harmonic transition-state theory on rev-vdW-DF2 gives SiCHCH2* → CH2CH* + Si* on Al/Cu-terminated θ-CuAl2(101) (remark: this method missed its lab check on barriers) a base-10 logarithm of the forward reaction rate constant in s⁻¹ at 200 °C of 4.9, a base-10 logarithm of the forward reaction rate constant in s⁻¹ at 300 °C of 6.3, a base-10 logarithm of the forward reaction rate constant in s⁻¹ at 400 °C of 7.4 and a log10 of the reverse rate constant in s⁻¹ at 300 °C, per site at unit coverages of 4.7.